We ran r2SCAN meta-GGA on Al7N2P5 (R3m, no. 160) and found that its formation energy is -0.71 eV per atom.